With PBEsol, we obtain for the neutral N interstitial in rhombohedral Ti$_4$C$_3$O [R$\bar{3}$m] (vs. pure elements, 32 atoms/cell) an E$_{form}$ of 1.6 eV.

Calculations on a neutral H interstitial in Ti2Te [I4/mmm] (27-atom cell, Ti-rich) with OFR2 (remark: doubtful: it includes the strain energy of another functional's geometry) yield an E$_{form}$ of -0.3 eV.

Calculations on a neutral Cd vacancy (site 1 of 2) in PbCd2Hg2Se5 [P1] (30-atom cell, from the pure elements) with vdW-DF-C09 (remark: doubtful: it includes the strain energy of another functional's geometry) yield an E$_{form}$ of 2.3 eV.

Calculations on a neutral Ir interstitial in hexagonal La$_7$Ir$_3$ [P6$_3$mc] (Ir-rich case, periodic cell with 40 atoms) with PBEsol yield an E$_{form}$ of -0.3 eV.

With r²SCAN+D3(BJ)-ATM, we obtain for neutral Ta on the Sn site in trigonal TaSn$_2$ [P3$_1$12] (Ta-rich case, periodic cell with 27 atoms) (remark: doubtful: it includes the strain energy of another functional's geometry) an E$_{form}$ of 0.6 eV.

Calculations on a neutral vacant Al site (site 2 of 2) in monoclinic ordered Ga$_{0.4}$Al$_{0.6}$N [C2/m] (vs. pure elements, 40 atoms/cell) with MACE-MPA-0 (machine-learned potential) yield an E$_{form}$ of 4.3 eV.

Calculations on a neutral vacant Ga site in rhombohedral Hf$_2$GaN [R3m] (vs. pure elements, 28 atoms/cell) with r2SCAN yield an E$_{form}$ of 3.1 eV.

Calculations on neutral Co on the Hf site in tetragonal HfMnIr$_2$Co$_2$Al$_2$ [P$\bar{4}$m2] (vs. pure elements, 32 atoms/cell) with PBEsol yield an E$_{form}$ of 2.6 eV.

With LDA, we obtain for a neutral vacant C site (site 2 of 2) in orthorhombic Y$_3$MoC$_3$ [Cmcm] (vs. pure elements, 28 atoms/cell) (remark: doubtful: it includes the strain energy of another functional's geometry) an E$_{form}$ of 1.3 eV.

Calculations on a neutral Cu vacancy in Ir2NiCu2Al3 [Cmm2] (32-atom cell, from the pure elements) with BLYP (remark: doubtful: it includes the strain energy of another functional's geometry) yield an E$_{form}$ of 0.3 eV.

Calculations on a neutral vacant O site (next to 3 Mg and 1 Pd) in orthorhombic Mg$_2$PdO$_4$ [Imma] (vs. pure elements, 56 atoms/cell) with r2SCAN yield an E$_{form}$ of 3.5 eV.

Calculations on a neutral vacant S site (site 4 of 5) in trigonal ZrSn$_3$S$_5$Se$_3$ [P3m1] (vs. pure elements, 36 atoms/cell) with rVV10 yield an E$_{form}$ of 1.2 eV.